{"compound": "a-Ga-Zn-O (cation ratio Ga:Zn = 5:1)", "system": "Ga atom (bonded to 4 O at 1.82 to 1.89 Å) (the higher in coupling of 2 such), defect-free, melt-quenched sample 7", "method": "r²SCAN", "remark": "such values missed their lab check; a learned potential made the glass", "nuclear quadrupole coupling constant C_Q of ⁷¹Ga [MHz]": 18.8, "EFG asymmetry parameter η": 0.70}
{"compound": "a-Ga-Zn-O (cation ratio Ga:Zn = 2:1)", "system": "Ga atom (bonded to 4 O; 3.07 Å from the defect) (the lower in coupling of 2 such) at an O vacancy (charge +2; the missing O was bonded to 2 Ga and 1 Zn; nearest metals Ga at 1.8 Å, Zn at 2.3 Å, Ga at 2.4 Å, Ga at 3.1 Å and Ga at 3.1 Å)", "method": "HSE06 on r2SCAN geometries", "remark": "such values missed their lab check; a learned potential made the glass", "nuclear quadrupole coupling constant C_Q of ⁷¹Ga [MHz]": -12.0}
{"compound": "amorphous Ga2O3", "system": "Ga atom (with a share of the trapped electrons; neighbours O at 1.87, 1.89 and 1.89 Å; nearest metal Ga at 2.41 Å; 3.21 Å from the defect) at interstitial H (charge -1; as a hydroxyl; nearest metals Ga at 2.4 Å, Ga at 2.6 Å, Ga at 2.6 Å, Ga at 2.7 Å and Ga at 2.8 Å)", "method": "r²SCAN", "remark": "such values missed their lab check; a learned potential made the glass; metals trap two of the electrons; includes a lasting rearrangement of the glass", "nuclear quadrupole coupling constant C_Q of ⁷¹Ga [MHz]": -22.4, "EFG asymmetry parameter η": 0.55}
{"compound": "amorphous In-Ga oxide (In:Ga = 1:2)", "system": "Ga atom (bonded to 4 O; 3.15 Å from the defect) at an O vacancy holding two H (charge +2; as one H on metal and a hydroxyl; the missing O was bonded to 3 Ga; nearest metals Ga at 1.8 Å, Ga at 2.3 Å, Ga at 2.7 Å, Ga at 3.0 Å and Ga at 3.0 Å)", "method": "HSE06 on r2SCAN geometries", "remark": "such values missed their lab check; a learned potential made the glass", "nuclear quadrupole coupling constant C_Q of ⁷¹Ga [MHz]": -22.1}
{"compound": "a-In-Ga-O (cation ratio In:Ga = 1:1)", "system": "Ga atom (bonded to 4 O; to 5 O without the defect; 3.06 Å from the defect) at interstitial H (charge -1; as H on metal; nearest metals In at 1.8 Å, In at 2.0 Å, Ga at 3.1 Å, Ga at 3.5 Å and Ga at 3.7 Å)", "method": "HSE06 on r2SCAN geometries", "remark": "such values missed their lab check; a learned potential made the glass; usually not the lowest form at this charge", "nuclear quadrupole coupling constant C_Q of ⁷¹Ga [MHz]": -21.9}
{"compound": "a-InGaZnO (In:Ga:Zn = 1:4:1)", "system": "Ga atom (bonded to 4 O; to 6 O without the defect; 3.97 Å from the defect) at interstitial H (charge -1; as H on metal; nearest metals In at 1.9 Å, In at 2.1 Å, Ga at 2.8 Å, In at 3.0 Å and Ga at 3.0 Å)", "method": "r²SCAN", "remark": "such values missed their lab check; a learned potential made the glass; usually not the lowest form at this charge", "nuclear quadrupole coupling constant C_Q of ⁷¹Ga [MHz]": 22.2, "EFG asymmetry parameter η": 0.82}
{"compound": "amorphous In-Ga oxide (In:Ga = 1:5)", "system": "Ga atom (bonded to 4 O at 1.79 to 1.89 Å) (the lower in coupling of 2 such), defect-free, quenched sample 6", "method": "HSE06 on r2SCAN geometries", "remark": "such values missed their lab check; a learned potential made the glass", "nuclear quadrupole coupling constant C_Q of ⁷¹Ga [MHz]": -21.4}
{"compound": "amorphous In-Ga-Zn oxide (In:Ga:Zn = 3:2:1)", "system": "Ga atom (bonded to 5 O; 2.54 Å from the defect) at an O vacancy (charge +2; the missing O was bonded to 1 In, 1 Ga and 2 Zn; nearest metals In at 2.2 Å, Zn at 2.3 Å, Ga at 2.5 Å, Zn at 2.6 Å and In at 3.6 Å)", "method": "r²SCAN", "remark": "such values missed their lab check; a learned potential made the glass; includes a lasting rearrangement of the glass", "nuclear quadrupole coupling constant C_Q of ⁷¹Ga [MHz]": -12.6, "EFG asymmetry parameter η": 0.40}
{"compound": "a-Ga-Zn-O (cation ratio Ga:Zn = 1:1)", "system": "Ga atom (bonded to 4 O; 3.52 Å from the defect) at an O vacancy holding one H (charge -1; as H on metal; the missing O was bonded to 2 Ga and 1 Zn; nearest metals Ga at 1.8 Å, Ga at 1.8 Å, Zn at 2.4 Å, Zn at 3.0 Å and Zn at 3.3 Å)", "method": "LAK on r2SCAN geometries", "remark": "such values missed their lab check; a learned potential made the glass; metals trap two of the electrons; the sign means little, as η is near 1", "nuclear quadrupole coupling constant C_Q of ⁷¹Ga [MHz]": 10.0}